{"formula": "I4/mmm TiGa3(101) on P63mc ZnS(10-10) [4H polytype]", "xc": "r2SCAN+rVV10", "shortest distance across [Å]": 2.35, "interface dipole [eV]": -0.578}
{"formula": "P-3m1 ZrS2(0001)/P63mc ZnS(10-10) [4H polytype] interface", "xc": "r2SCAN+rVV10 with HSE06 band edges", "valence offset (film less substrate) [eV]": -0.557, "conduction offset (film less substrate) [eV]": -2.33}
{"formula": "F-43m AlAs(100) on Fm-3m CaTe(100)", "xc": "r2SCAN+rVV10", "work of separation [J/m²]": 0.529, "shortest distance across [Å]": 2.67, "interface dipole [eV]": 1.40}
{"formula": "F-43m BeS(110) on a Fm-3m KI(110) substrate, fit 3", "xc": "r2SCAN+rVV10", "work of separation [J/m²]": 0.452, "shortest distance across [Å]": 2.53, "interface dipole [eV]": 1.28}
{"formula": "monolayer ZrS3 on PtTe", "xc": "r2SCAN+rVV10", "unrelaxed work of separation [J/m²]": 0.296, "spacing [Å]": 3.46, "work function of the contact [eV]": 4.77, "change of vacuum level on adding the sheet [eV]": 0.102}
{"formula": "WSeTe on ZrS2", "xc": "HSE06 with r2SCAN's spin-orbit shift", "remark": "unreliable, as it has next to no gap", "calculated lower sheet's gap [eV]": 1.98, "calculated upper sheet's gap [eV]": 1.49}
{"formula": "P63mc ZnO(11-20) on a Pnna SnWO4(010) substrate", "xc": "r2SCAN+rVV10", "work of separation [J/m²]": 0.867, "shortest distance across [Å]": 2.15, "interface dipole [eV]": 0.697}
{"formula": "Al5Ni2Ta", "sg": "I4/mmm", "xc": "r2SCAN", "net moment [μB/atom]": 0.00}